Computed values

Task: estimate the HSE06 hybrid DFT result for tetragonal MgTi<sub>2</sub>Pt<sub>2</sub> in #127.
Answer: density of states N(E) averaged over approximately E<sub>F</sub> ± 0.4 eV 0.428 states/eV per atom

Q: What does GGA-PBEsol give for a P<sub>i</sub><sup>0</sup> center in tetragonal La<sub>5</sub>PSe<sub>4</sub> in #139 (30-site supercell)?
A: The density of states N(E) averaged over approximately E<sub>F</sub> ± 0.4 eV is 0.414 states/eV per atom.

Q: What does SOGGA give for tetragonal Zn<sub>3</sub>Al in #123?
A: The density of states N(E) averaged over approximately E<sub>F</sub> ± 0.4 eV is 0.308 states/eV per atom.

Q: What does r2SCAN+SOC give for a V<sub>Ta</sub><sup>0</sup> center in orthorhombic TaCuGaAl in #47 (32-site supercell)?
A: The density of states N(E) averaged over approximately E<sub>F</sub> ± 0.4 eV is 0.271 states/eV per atom.

Q: What does r2SCAN meta-GGA give for a neutral Ta vacancy in TaW2Mo in Immm (36-atom cell)?
A: The density of states N(E) averaged over approximately E<sub>F</sub> ± 0.4 eV is 0.516 states/eV per atom.

Q: What does MS-PBEl give for monoclinic Pb<sub>5</sub>Se<sub>5</sub>S in #12?
A: The density of states N(E) averaged over approximately E<sub>F</sub> ± 0.4 eV is 0.531 states/eV per atom.

Q: What does GGA-PBEsol give for a Zr<sub>W</sub> center in δ-WN in #187 (1/18 substitution)?
A: The density of states N(E) averaged over approximately E<sub>F</sub> ± 0.4 eV is 0.488 states/eV per atom.

Q: What does N12 give for TiTa5Al2C4 in P-3m1?
A: The density of states N(E) averaged over approximately E<sub>F</sub> ± 0.4 eV is 0.253 states/eV per atom.

Q: What does GGA-PBEsol give for a V<sub>As</sub><sup>0</sup> center (next to 3 Os and 6 Zr) in trigonal ZrOsAs in #157 (27-site supercell)?
A: The density of states N(E) averaged over approximately E<sub>F</sub> ± 0.4 eV is 0.448 states/eV per atom.

Q: What does HSE06 hybrid DFT give for a Ga<sub>Hf</sub> center in hexagonal Hf<sub>2</sub>S in #194 (1/16 substitution)?
A: The density of states N(E) averaged over approximately E<sub>F</sub> ± 0.4 eV is 0.282 states/eV per atom.

Q: What does r2SCAN-L give for a Pt<sub>Ir</sub> center (next to 4 Ir and 4 Ni) in orthorhombic La<sub>2</sub>Ir<sub>5</sub>Ni<sub>5</sub> in #47 (1/10 substitution)?
A: The density of states N(E) averaged over approximately E<sub>F</sub> ± 0.4 eV is 0.942 states/eV per atom.

Q: What does r2SCAN meta-GGA give for a Nb<sub>Co</sub><sup>0</sup> center (next to 4 Co, 2 Cr and 6 Nb) in orthorhombic NbCrCo in #38 (36-site supercell)?
A: The density of states N(E) averaged over approximately E<sub>F</sub> ± 0.4 eV is 1.135 states/eV per atom.

Task: estimate the GGA-PBEsol result for a V<sub>Pd</sub><sup>0</sup> center (12-fold site) in tetragonal CaYPd<sub>5</sub>Si<sub>2</sub> in #123 (36-site supercell).
Answer: density of states N(E) averaged over approximately E<sub>F</sub> ± 0.4 eV 0.469 states/eV per atom

Task: estimate the r2SCAN meta-GGA result for monoclinic Ta<sub>4</sub>CrMo<sub>5</sub>C<sub>4</sub>N<sub>6</sub> in #8 (pair in the middle configuration).
Answer: density of states N(E) averaged over approximately E<sub>F</sub> ± 0.4 eV 0.176 states/eV per atom, electron spin polarization in an energy window around E<sub>F</sub> 17.31 %, net spin magnetic moment per cell 1.592 Bohr magnetons and maximum atom-resolved spin moment 2.197 Bohr magnetons

Task: estimate the DFT-LDA result for a Rb<sub>Ba</sub> center in hexagonal BaAuGe in #194 (Rb doping level: 12.5%).
Answer: density of states N(E) averaged over approximately E<sub>F</sub> ± 0.4 eV 0.687 states/eV per atom

Task: estimate the HSE06 hybrid DFT result for a Hf<sub>Ta</sub> center (11-fold site) in orthorhombic TaRuB in #51 (1/12 substitution) (remark: doubtful: the cell isn't fully relaxed).
Answer: density of states N(E) averaged over approximately E<sub>F</sub> ± 0.4 eV 0.276 states/eV per atom